| formula | space group | system | theory | remark | result |
|---|---|---|---|---|---|
| arsenic on the gallium site near the HfO2/GaAs(110) interface | - | 4.9 Å into the GaAs from interface 2, the lower (110) face of GaAs against HfO2, at a site bonded to 4 As, Fermi level at the VBM of GaAs, against grey As and α-Ga | r²SCAN | one site in one model; not checked against measurements | defect formation energy in charge state +2 1.96 eV; defect formation energy in charge state +1 1.96 eV; defect formation energy in charge state 0 2.35 eV; defect formation energy in charge state -1 3.66 eV; defect formation energy in charge state -2 4.38 eV |
| O-site F in amorphous In-Ga mixed oxide ([In]:[Ga] = 1:5) | - | on a threefold-coordinated O site with Ga neighbors at 1.80, 1.85 and 1.95 Å in the pristine host | HSE06 (relaxed in HSE06) | a learned potential made the glass; not checked against measurements; one site in one model | Fermi level, counted upwards from the conduction band minimum, at which the ion takes two electrons and parts into a neutral O vacancy and a distant ion (charge +1) -0.10 eV |
| hexagonal SiC | P63mc, #186 | polytype 6H, tensile axis [2-1-10], other σij = 0 | r²SCAN | - | strain energy at 15% tensile strain 266.9 meV atom⁻¹; strain energy at 17.5% tensile strain 344.6 meV atom⁻¹; strain energy at 20% tensile strain 426.7 meV atom⁻¹; strain energy at 22.5% tensile strain 511.6 meV atom⁻¹; strain energy at 25% tensile strain 597.9 meV atom⁻¹; strain energy at 27.5% tensile strain 684.4 meV atom⁻¹ |
| antiparallel bilayer of H-WTe2 on SnS2 midway between AbC AcA and AbC BaB stacking | - | anion positions in capital letters, lowest plane first, strained to remove the lattice mismatch | rev-vdW-DF2 | not checked against measurements; rough, as the gap is nearly or fully closed | out-of-plane potential difference (top minus bottom, in vacuum) 371.2 mV |
| BAs (F-43m) with Ge on 3.12% of the As sites (1.1×10²¹ cm⁻³) | - | periodic array of neutral dopants, at the undoped r2SCAN lattice, no spin-orbit coupling | r²SCAN | not checked against measurements | relative band velocity at EF (doped/undoped, with the dopant-array band-folding correction) 0.99; fraction of spectral weight remaining in the unfolded band at the Fermi surface (FS) 94 %; site-projected band weight on Ge (Fermi surface) 5.1 %; wavefunction weight of the undoped band on the replaced atom at kF 1.7 % |
| interstitial O near the interface of SiO2 on Si(110) | - | 5.7 Å into the amorphous SiO2 from interface 2, bonded to 1 H + 1 O at charge 0, bonded to 1 H + 1 Si at charge -2 | r²SCAN | one site in one model; one charge is only metastable; the defect moves or rebonds away from this site; not converged with the cell's size; the same calculation in HSE06 missed its lab check | Fermi energy relative to the Si VBM at which charge states -1 and -2 are equally stable -0.15 eV |
| a-InZnO (In:Zn = 1:5) | - | O atom (bonded to 1 In and 3 Zn; 2.86 Å from the defect) at interstitial H (charge +1; as a hydroxyl; nearest metals Zn at 2.3 Å, Zn at 2.4 Å, In at 2.5 Å, In at 2.7 Å and Zn at 2.9 Å) | HSE06 on r²SCAN geometries | such values missed their lab check; a learned potential made the glass | C_Q (e²qQ/h) of ¹⁷O 1.93 MHz |
| CH2F2 adsorbed on Rh(100) | - | - | rev-vdW-DF2 | - | F-C bond length of the adsorbed species 1.38 Å; C-H bond length of the adsorbed species 1.10 Å |